Simulation summary

formula	symmetry	case	functional	remark	result
Ga2SeS	No. 160	-	r2SCAN+rVV10	-	mean electron mass 0.40 m_e
ThRhSb	No. 216	-	DFT (PBEsol)	-	elastic constant C44 37.08 GPa; Poisson's ratio (Hill average) 0.332; longitudinal speed of sound in a polycrystal 4.264 km/s; transverse speed of sound in a polycrystal 2.139 km/s; elastic Debye temperature 246.2 K
C20H10N2	P-1	at 2 GPa	HSE06+D3	-	calculated smallest direct gap 1.399 eV
Ta4Pd	No. 69	-	MACE-MPA-0 (machine-learned potential)	-	volume 17.6 Å³/atom
CaPb3Ge2O8	No. 5	-1% [010] uniaxial strain	DFT (PBEsol)	-	energy relative to the unstrained cell 0.523 meV/atom; uniaxial stress, positive in tension -1.124 GPa
Cs2LiVI6	No. 164	under uniaxial strain of +3% in the [0001] direction, other dimensions fixed	PBEsol+DMFT	-	largest lasting moment of a d shell in the paramagnet 2.175 μB; largest instantaneous moment of a d shell 2.429 μB
Mo2IrCo	No. 123	-	MACE-MPA-0 (machine-learned potential)	-	energy of formation -0.11 eV/atom
Nb2Sn3S10	No. 12	-	mBEEF	doubtful: it includes the strain energy of another functional's geometry	energy of formation -0.62 eV/atom